Simulation summary

Zn$_4$As$_2$P (Fd$\bar{3}$m) was studied in r2SCAN, where its colour CIELAB (L*) equals 62, its colour CIELAB (a*) equals -2, its colour CIELAB (b*) equals -10 and its colour CIELAB (C*) equals 10.

Ba2Zn3Al4Sn (P-4m2) was studied in r2SCAN, where its colour CIELAB (L*) equals 80, its colour CIELAB (a*) equals 1, its colour CIELAB (b*) equals -2 and its colour CIELAB (C*) equals 2.

Mg$_2$Pd$_3$Al$_5$ (Cmc2$_1$) was studied in r2SCAN, where its colour CIELAB (L*) equals 85, its colour CIELAB (a*) equals 0.00, its colour CIELAB (b*) equals 5 and its colour CIELAB (C*) equals 5.

Ta2RhAu (I4/mmm) was studied in r2SCAN, where its colour CIELAB (L*) equals 82, its colour CIELAB (a*) equals -1, its colour CIELAB (b*) equals 9 and its colour CIELAB (C*) equals 9.

ZrPd$_6$Ag (P4/mmm) was studied in r2SCAN, where its colour CIELAB (L*) equals 84, its colour CIELAB (a*) equals -7, its colour CIELAB (b*) equals 2 and its colour CIELAB (C*) equals 7.

Mg$_2$Pd$_8$Si (Immm) was studied in r2SCAN, where its colour CIELAB (L*) equals 82, its colour CIELAB (a*) equals -1, its colour CIELAB (b*) equals 5 and its colour CIELAB (C*) equals 6.

La$_3$Cu$_2$In$_9$ (Immm) was studied in r2SCAN, where its colour CIELAB (L*) equals 81, its colour CIELAB (a*) equals 0.00, its colour CIELAB (b*) equals 1 and its colour CIELAB (C*) equals 1.

Within r2SCAN, La$_3$Rh$_7$Cu$_2$ (R$\bar{3}$m) is found to have a colour CIELAB (L*) of 82, a colour CIELAB (a*) of 1, a colour CIELAB (b*) of 3 and a colour CIELAB (C*) of 3.

Y$_2$RhPt$_5$ (Pbam) was studied in r2SCAN, where its colour CIELAB (L*) equals 78, its colour CIELAB (a*) equals -5, its colour CIELAB (b*) equals -9 and its colour CIELAB (C*) equals 11.

Within r2SCAN, La$_3$Mg$_7$In$_2$ (R$\bar{3}$m) is found to have a colour CIELAB (L*) of 85, a colour CIELAB (a*) of 0.00, a colour CIELAB (b*) of 5 and a colour CIELAB (C*) of 5.

Within r2SCAN, Hf$_4$Bi$_2$SbAs (P$\bar{3}$m1) is found to have a colour CIELAB (L*) of 73, a colour CIELAB (a*) of 4, a colour CIELAB (b*) of -4 and a colour CIELAB (C*) of 5.

L10 PdZn (P4/mmm) was studied in r2SCAN, where its colour CIELAB (L*) equals 80, its colour CIELAB (a*) equals 1, its colour CIELAB (b*) equals 8 and its colour CIELAB (C*) equals 8.

MgRu$_2$Sn (P4/mmm) was studied in r2SCAN, where its colour CIELAB (L*) equals 70, its colour CIELAB (a*) equals -6, its colour CIELAB (b*) equals -10 and its colour CIELAB (C*) equals 11.

Within r2SCAN, La$_3$Cu$_4$Zn$_7$ (C2/m) is found to have a colour CIELAB (L*) of 83, a colour CIELAB (a*) of 0.00, a colour CIELAB (b*) of 2 and a colour CIELAB (C*) of 2.

ErNi4As2 (P42/mnm) was studied in r2SCAN, where its colour CIELAB (L*) equals 75, its colour CIELAB (a*) equals 3, its colour CIELAB (b*) equals 5 and its colour CIELAB (C*) equals 6.

Within r2SCAN, TaB$_3$ (C2/m) is found to have a colour CIELAB (L*) of 78, a colour CIELAB (a*) of 0.00, a colour CIELAB (b*) of 5 and a colour CIELAB (C*) of 5.